Crystal & Case & Theory & Remark & Stable charge state at the Si VBM [e] & Stable charge state at the Si CBM [e] \\
\hline
SiO₂/Si(001) interface & Si dangling bond (backed by three Si, a centre of the Pb family) near the interface, in the silicon, 1.0 Å away from interface 1 & r2SCAN & one site in one model; shallow levels aren't counted & 0.00 & -1 \\